Computed values

1. junction between In0.875Al0.125As0.5P0.5 and InP (substrate: InP(001)): HSE06 with spin–orbit coupling E_c(InP) - E_c(In0.875Al0.125As0.5P0.5) 0.0603 eV, E_v(In0.875Al0.125As0.5P0.5) - E_v(InP) 0.223 eV, calculated bandgap of In0.875Al0.125As0.5P0.5 1.10 eV, calculated bandgap of InP 1.38 eV
2. CsICl2 (10-11)/GdNbO4 (010): r2SCAN+rVV10 work of separation 0.249 J m-2, shortest interatomic distance across the interface 2.20 Å, interface dipole 1.10 eV
3. BeS (110)/SnO2 (110): r2SCAN+rVV10 with HSE06 band edges E_v(BeS) - E_v(SnO2) 2.35 eV, E_c(BeS) - E_c(SnO2) 3.58 eV
4. orthorhombic Ti3VC4 (Cmmm, No. 65): r²SCAN rigidity modulus 207 GPa, Young's modulus 498 GPa
5. orthorhombic MgTi4N5 (Immm, No. 71): r²SCAN ΔE_f -1.80 eV per atom
6. ZrTe2 (0001)/Sn (101): r2SCAN+rVV10 work of separation 0.528 J m-2, shortest interatomic distance across the interface 3.17 Å, work function difference (ZrTe2 minus Sn) 0.836 eV
7. Ti5Te4 (110)/NaH (100) contact: r2SCAN+rVV10 with HSE06 band edges (remark: this method failed a lab check: a barrier's change between two metals on one substrate) Schottky barrier Φ_n 2.33 eV, Schottky barrier Φ_p 2.57 eV
8. CaFI/WS2 vdW heterojunction: r2SCAN+rVV10 areal binding energy 12.9 meV/Å², interlayer spacing 3.66 Å, interface dipole -0.0775 eV